First-principles data

Calculations on gaseous Rh(acac)3 (name: tris(acetylacetonato)rhodium) with binary-encounter-Bethe (BEB) theory on Hartree-Fock orbitals with an ωB97M-V threshold (remark: not checked against measurements; Hartree-Fock's electronic state may differ from DFT's) yield a total electron-impact ionization cross section at the peak of 46.4 Å² and an incident electron energy at maximum ionization cross section of 84 eV.

With DFT-r2SCAN, we obtain for an In atom (bonded to 4 O; 3.97 Å from the defect) at an O vacancy holding one H (charge +1; as H on metal; the missing O was bonded to 2 Ga and 1 Zn; nearest metals Ga at 1.8 Å, Ga at 2.1 Å, Zn at 2.7 Å, In at 3.6 Å and In at 3.9 Å) in a-InGaZnO4 (low density, 5.24 g/cc) (remark: not checked against measurements; a learned potential made the glass; without the cell's charged background, about 0.2 eV higher per unit of positive charge; with the core hole its sign may differ) an In 1s binding energy shift without final-state effects, relative to the In average in the defect-free film of 0.40 eV and a defect-induced initial-state shift in the In 1s binding energy of the same atom of 0.08 eV.

Calculations on interstitial W in Pb2ZrTiO6 (space group R3m) with DFT-HSE06 (remark: a lower state may be missing; a further charge may be stable; this method missed its lab check) yield an upper limit of the stable charge-state range of 6 e and a lowest thermodynamically stable charge state of -2 e.

Calculations on the bond scission of adsorbed CH3C(C)CCH3 that gives CH3C(C)CCH2* and H* on ruthenium (0001) with optB88-vdW//rev-vdW-DF2 (remark: the same calculation in rev-vdW-DF2 missed its lab check) yield an activation barrier relative to the adsorbed reactant of 0.41 eV.

With transition-state theory on HSE06-D3(BJ)//r2SCAN+rVV10, we obtain for the reaction C2H5O* + H2 → EtOH + H* at a full inhibitor layer of ethanol (bound by EtOH + OH* → C2H5O* + H2O; 4.1 per nm²) on amorphous TiO2 with 4.1 OH per nm² (1.46 nm² cell, gas at 10 Pa) (remark: r2SCAN+rVV10 missed its lab check on layers' densities and losses; one patch of a glass that a learned potential made) an Arrhenius activation energy at 250 °C, relative to the adsorbed state of 1.32 eV, a log10 of the first-order rate constant for reaction of the adsorbed species, in s⁻¹, at 250 °C of -2.7, a log10 of the reverse rate constant in s⁻¹ at 250 °C of 10.9 and a log10 of the reaction probability at 250 °C of -15.2.

Calculations on the reaction Hf* + 4 F* + 3 SiBr4(g) → Hf vacancy + HfFBr3(g) + 3 SiFBr3(g) at a top Hf atom (originally bonded to 5 F and 1 O) on non-crystalline HfO2 with 6.7 F atoms per square nanometre (simulation cell with a 1.19 nm² cross-section parallel to the surface) with r2SCAN+rVV10 (remark: this method missed its lab check on which materials etch; one patch of a glass that a learned potential made; the surface is metastable, as it has a lower form) yield an energy of the overall reaction per atom removed of 3.23 eV.

Calculations on the gas-phase dissociation AlMe2(SiH3) → AlMe2 + SiH3 with B2GP-PLYP-D3(BJ)//ωB97X-D3(BJ) (remark: not checked against measurements) yield a D_0 of 2.97 eV.

With DFT-HSE06, we obtain for interstitial H near the interface of amorphous SiO2 on amorphous InGaZnO4 (model 2) (distance to interface 2 = 3.5 Å, in a-InGaZnO4, CN(O) = 1 at q = +1, CN(Ga) = 1 and CN(In) = 1 at q = -1, E_F - E_VBM(a-InGaZnO4) = 0, μ referenced to H2 molecules) (remark: one site in one model; a charge may be bound only by the small cell; not checked against measurements) an E_form(q = 0) of 3.09 eV.

Calculations on a bilayer of α-In2Se3-type Ga2S3 (fourfold side up) on α-In2Se3-type Ga2S3 (fourfold side down) in AbBcA BcAaB stacking (site order: bottom to top, uppercase = anion) with optB86b-vdW (remark: not checked against measurements; sensitive to the choice of valence shells) yield a spacing of the atomic planes bounding the van der Waals gap of 3.035 angstrom.

With r2SCAN with HSE06 band edges, we obtain for ruthenium at the aluminum position (Ru_{Al}) in monoclinic InAl7N8 (space group Cm) (ordered alloy, Wyckoff position 4b, coordinated by 4 N at an average distance of 1.90 Å) (remark: a charge may not be stable) an upper limit of the stable charge-state range of 3 e and a lowest thermodynamically stable charge state of -2 e.

With RPBE, we obtain for a Mo adatom on Al(100) (remark: the same calculation in r2SCAN+rVV10 missed its lab check on metal adatoms; the adatom is metastable, as it's lower once it enters or rearranges the surface; functionals disagree on its spin) an energy change on adsorbing an isolated atom on the surface (negative if bound) of -3.610 eV.

Calculations on polar orthorhombic (Pca21) Hf0.5Zr0.5O2 with La on 6.25% of the cation sites and compensating vacancies on 1.56% of the O sites (clamped to the polar phase's (111) plane at -2% biaxial strain, in its own lowest orientation, one quasi-random Hf15Zr15La2O63 cell) with r2SCAN+rVV10 yield an effective coordination number (ECN) of La of 6.6, an average bond length of La of 2.385 angstrom, an effective coordination number (ECN) of Hf of 6.7, an average bond length of Hf of 2.119 angstrom, an effective coordination number (ECN) of Zr of 6.5 and an average bond length of Zr of 2.126 angstrom.

With DFT-r2SCAN, we obtain for an O atom (bonded to 2 In and 1 Ga; 2.40 Å from the defect) at interstitial H (charge +1; as a hydroxyl; nearest metals Zn at 2.5 Å, In at 2.7 Å, In at 2.8 Å, In at 3.2 Å and In at 3.2 Å) in amorphous InGaZnO_x (In/Ga/Zn molar ratio 2/1/1) (remark: not checked against measurements; a learned potential made the glass; without the cell's charged background, about 0.2 eV higher per unit of positive charge; with the core hole its sign may differ) an O 1s binding energy shift without final-state effects, relative to the O average in the defect-free film of -0.16 eV and a defect-induced initial-state shift in the O 1s binding energy of the same atom of 0.03 eV.

Calculations on tetragonal ZrCuSiP (space group P4/nmm) (r2SCAN lattice parameters and atomic positions) with r2SCAN + SOC + Boltzmann transport with a constant mean free path (remark: not checked against measurements) yield an orbital MR (B ⊥ I, Bλ = 100 T nm, three-axis average) of 3.0 %, an orbital MR (B ⊥ I, Bλ = 1000 T nm, three-axis average) of 100 %, a longitudinal orbital MR (three-axis average, field × mean free path = 100 T nm) of 1.6 % and a longitudinal orbital MR (three-axis average, field × mean free path = 1000 T nm) of 53 %.

With detailed balance with unit sticking on optB88-vdW//rev-vdW-DF2, we obtain for adsorbed SiHCl3 on Mo(111) (remark: the same calculation in rev-vdW-DF2 missed its lab check on binding energies; some starts fell apart, so it may be short-lived) a log10(k_des/s⁻¹) at 200 °C of 7.9, a log10(k_des/s⁻¹) at 300 °C of 9.2 and a log10(k_des/s⁻¹) at 400 °C of 10.1.

Calculations on the gas-phase ligand exchange Nb(CH3)3Cl2 + Si2H6 → NbH(CH3)2Cl2 + CH3SiH2SiH3 with PBE0-D3(BJ)//ωB97X-D3(BJ) (remark: not checked against measurements) yield a ΔH_r(T = 298 K) of -8.8 kJ/mol.

With scalar-relativistic MP2, we obtain for the He + In system (two neutral atoms in free space) (lowest state identified, atoms colliding head-on, vs. initial relative kinetic energy) (remark: not checked against measurements) a turning-point distance for a collision energy of 1 eV of 1.874 angstrom, a turning-point distance for a collision energy of 3 eV of 1.531 angstrom, a turning-point distance for a collision energy of 10 eV of 1.201 angstrom, a turning-point distance for a collision energy of 30 eV of 0.935 angstrom, a turning-point distance for a collision energy of 100 eV of 0.660 angstrom and a turning-point distance for a collision energy of 300 eV of 0.452 angstrom.

With r2SCAN+rVV10, we obtain for a single Co adatom on suspended graphene with a Stone–Wales (55-77) defect (remark: this method missed its lab check) a −ΔE_ads at the most stable site, relative to the free atom of 1.29 eV, a saddle-point energy for permeation relative to the free atom of 1.19 eV, a formation energy at the most stable site, referenced to bulk Co of 3.61 eV, a formation energy of the pass-through transition state, referenced to bulk Co of 6.08 eV, a lowest-energy-site energy with respect to an adatom on the pristine monolayer of -0.46 eV and a transition-state energy for passing through the sheet, relative to an adatom on the pristine sheet of 2.01 eV.

With r2SCAN+rVV10, we obtain for SiF4 adsorbed on Si(100)-(2×1), with one NH2 and one H on each dimer, and every NH2 on the same side of the row (coverage 0.85 per nm², intact) a min. d(Si–N), adsorbate Si to surface N of 2.00 angstrom, a smallest H-acceptor separation among surface-donated N-H···F hydrogen bonds of 2.15 angstrom and a largest change in Si-F bond length on adsorption of 0.055 angstrom.

With PBEsol on HSE06 geometries, we obtain for the model's 6 O atoms bonded to two Hf and one Ge in the amorphous HfO2 in a stack of HfO2 on Ge(001) (remark: atoms' shifts narrowly missed their lab check; one small model of the interface) a mean O 1s chemical shift (initial state) from the average binding energy in the bulk-like region of the amorphous HfO2 of 0.74 eV, a lower end of the range of initial-state O 1s binding energy shifts from the average line inside the amorphous HfO2 of 0.30 eV and a max initial-state ΔE_B(O 1s) relative to the average E_B inside the amorphous HfO2 of 1.11 eV.

With rev-vdW-DF2, we obtain for the band of the twist of CH2 bonded to C and Si (mixed with the rock of CH3 bonded to C; the lower in wavenumber of 2 such; one mode per cell) at the reacting site after the step O-H* + Si(nPr)Cl3 → O-Si(nPr)Cl2* + HCl on hydroxylated α-cristobalite SiO2(101) (single silanols, 4.9 OH/nm²) (cell covering 1.6 square nanometres) (remark: not checked against measurements; the product may have lower forms) an I_IR per cell (E ⊥ surface) of 1.1 km/mol.

With scalar-relativistic PBE0, we obtain for the Ca + Hg system (two neutral atoms in free space) (lowest state identified, atoms colliding head-on, vs. initial relative kinetic energy) (remark: not checked against measurements) a turning-point distance for a collision energy of 1000 eV of 0.638 angstrom and a turning-point distance for a collision energy of 3000 eV of 0.4497 angstrom.

Calculations on gaseous CHF2CF2CH2 with ωB97M-V//ωB97X-D3(BJ) (remark: not checked against measurements) yield an adiabatic electron affinity (anion is a weakly bound complex of fragments) of 2.09 eV.

Calculations on the reaction CuH* + H* → Cu* + H2* on Al-terminated θ-CuAl2(001) with harmonic transition-state theory on RPBE//rev-vdW-DF2 (remark: the saddle is only one stage's, and another may be higher; a lower minimum lies just before the saddle; DFT didn't follow the whole path) yield a lg(k_f/s⁻¹) at 200 °C, site-normalised, unit coverages of 5.9, a lg(k_f/s⁻¹) at 300 °C, site-normalised, unit coverages of 7.2 and a lg(k_f/s⁻¹) at 400 °C, site-normalised, unit coverages of 8.2.

With scalar-relativistic MP2, we obtain for the Al + Y system (two neutral atoms in free space) (lowest potential curve found, separated-atom asymptote set to zero) (remark: not checked against measurements) a pair interaction energy at an interatomic distance of 2 Å of 2.103 eV and a pair interaction energy at an interatomic distance of 2.2 Å of 0.608 eV.

With r2SCAN+rVV10, we obtain for one Ni atom on free-standing monolayer InSe with one Se vacancy in the upper face (remark: this method missed its lab check) a −ΔE_ads at the most stable site, relative to the free atom of 4.98 eV, a saddle-point energy for permeation relative to the free atom of -2.69 eV, a formation energy at the most stable site, referenced to bulk Ni of -0.13 eV and a formation energy of the pass-through transition state, referenced to bulk Ni of 2.16 eV.

With transition-state theory on rev-vdW-DF2//r2SCAN+rVV10 (no better than guessing on published processes), we obtain for the initial uptake of Mo(CO)6 after the inhibitor HCOOH (100 Pa; a layer with a one-molecule gap in each cell wherever it stays) on clean Mo(110) vs. a-Si3N4 bearing 4.3 NH2/nm² and 4.3 NH/nm² (10 Pa precursor partial pressure) (remark: this method missed its lab check on sticking probabilities; first steps on ideal surfaces, not a film's selectivity; one patch of a glass that a learned potential made; the slab has a lower form; this approach missed its lab check on selectivity) a log10 of the uptake selectivity for Mo(110) over Si3N4 (ratio of rates) at 150 °C of -5.4.

With r2SCAN ΔSCF, we obtain for lead at the silicon position (Pb_{Si}) in β-Si3N4 (charge -2, atom: N with 2 Si at 1.67 Å and 1 Pb at 2.23 Å, 2.0 Å from the defect) (remark: such values missed their lab check) a N 1s core-level shift relative to the same site in the perfect crystal of -2.56 eV, a N 1s core-level shift with respect to the site-averaged pristine bulk value of -2.46 eV, an initial-state contribution to the N 1s core-level shift relative to the same site in the perfect crystal of -2.18 eV and a final-state relaxation contribution to the N 1s BE shift from the perfect-lattice value at the same site of -0.38 eV.

With B3LYP-D4/C-PCM with 12 explicit outer waters, we obtain for aqueous [Ir(NH2OH)(H2O)5]³⁺ (octahedral, singlet, ligand bound by 1 amine N, protonated at O on N; ligand, in any protonation state: hydroxylamine) an average Ir–N(amino) bond distance of 2.052 angstrom, a mean Ir–O(H2O) bond length of 2.074 angstrom, a number of H-bonds donated by the solute to the outer waters of 12 and a number of H-bonds accepted from outer-shell waters of 3.

Calculations on a Ga atom (bonded to 4 O; 3.27 Å from the defect) at an O vacancy (charge +2; the missing O was bonded to 1 Ga and 3 Zn; nearest metals Zn at 2.1 Å, Zn at 2.4 Å, Ga at 2.5 Å, Ga at 2.9 Å and Zn at 3.2 Å) in amorphous InGaZnO_x (In/Ga/Zn molar ratio 1/3/6) with DFT-r2SCAN (remark: such values missed their lab check; a learned potential made the glass; the structure isn't a minimum in HSE06; includes a lasting rearrangement of the glass) yield a ⁷¹Ga quadrupole coupling constant (C_Q) of -15.2 MHz and a quadrupole asymmetry parameter η of 0.56.

With ωB97M(2)//PBE0-D3(BJ), we obtain for the gas-phase reaction SiH3(NiPr2) → SiH3(NHiPr) + propene (remark: not checked against measurements) a 298 K reaction enthalpy of 64.3 kJ/mol.

With r2SCAN on r2SCAN+rVV10 geometries, we obtain for an Al atom (bonded to 3 C, and to N of the surface) of intact adsorbed AlEt3 on bare TiN(100) surface (adsorbate coverage of 0.86 per nm²) an atoms-in-molecules (AIM) charge on Al in the ground state of 2.29 e.